Cd12Li3NaSr2 (P-6m2, hexagonal)
functional: r2SCAN meta-GGA
formation enthalpy: -0.23 eV per atom

Cu2NaO2 (Pnma, orthorhombic)
functional: r²SCAN+rVV10
formation enthalpy: -1.04 eV per atom

AuInS2 (P6_3/mmc, hexagonal)
functional: r2SCAN meta-GGA
formation enthalpy: -0.54 eV per atom

ZnGaSnSb3 (Imm2)
functional: r²SCAN+rVV10
formation enthalpy: -0.09 eV per atom

silicon disulfide (SiS2) (P2_1/c, monoclinic)
functional: vdW-DF-cx
formation enthalpy: -0.67 eV per atom
expt.: SiS2 (Ibam): formation enthalpy -250.6 kJ/mol, or -0.8658 eV/atom (298 K)

Cd2Te3Zn (Cc, monoclinic)
functional: r2SCAN meta-GGA
formation enthalpy: -0.56 eV per atom

CaSnSr (Pnma, orthorhombic)
functional: r²SCAN+rVV10
formation enthalpy: -0.82 eV per atom

MoO6Sc2 (P321, trigonal)
functional: r²SCAN+rVV10
formation enthalpy: -3.12 eV per atom